Calculated properties

Calculations on tetragonal Sc2Ti2BiSb (space group I4mm, #107) with r2SCAN meta-GGA yield a D(E) averaged from about 0.4 eV below to about 0.4 eV above EF of 1.056 states/eV per atom.